Computed values

Calculations on monoclinic Sc2HfTi3N6 in C2/m with r²SCAN yield a reflectivity (450 nm) of 16 %, a reflectivity (550 nm) of 38 %, a reflectivity (633 nm) of 69 % and a reflectivity (650 nm) of 72 %.

With r2SCAN+rVV10, we obtain for monoclinic Y6AsP2Te3 in C2/m a reflectivity (450 nm) of 29 %, a reflectivity (550 nm) of 26 %, a reflectivity (633 nm) of 25 % and a reflectivity (650 nm) of 25 %.

With r²SCAN, we obtain for monoclinic La2Au2Zn3 in C2/m a reflectivity (450 nm) of 50 %, a reflectivity (550 nm) of 61 %, a reflectivity (633 nm) of 65 % and a reflectivity (650 nm) of 66 %.

With r²SCAN, we obtain for orthorhombic LaMg7Al5 in Imm2 a reflectivity (450 nm) of 74 %, a reflectivity (550 nm) of 76 %, a reflectivity (633 nm) of 77 % and a reflectivity (650 nm) of 77 %.

Calculations on LaIr4In2Ge4 in I-42m with r²SCAN yield a reflectivity (450 nm) of 47 %, a reflectivity (550 nm) of 49 %, a reflectivity (633 nm) of 43 % and a reflectivity (650 nm) of 42 %.

With r²SCAN, we obtain for Ta2Ru5Ge in Pbam a reflectivity (450 nm) of 57 %, a reflectivity (550 nm) of 52 %, a reflectivity (633 nm) of 50 % and a reflectivity (650 nm) of 50 %.

Calculations on Sr2CuAuAl4 in Amm2 with r²SCAN yield a reflectivity (450 nm) of 50 %, a reflectivity (550 nm) of 50 %, a reflectivity (633 nm) of 49 % and a reflectivity (650 nm) of 48 %.

Calculations on trigonal Ba2CaSn6 in P-3m1 with r²SCAN yield a reflectivity (450 nm) of 60 %, a reflectivity (550 nm) of 58 %, a reflectivity (633 nm) of 57 % and a reflectivity (650 nm) of 57 %.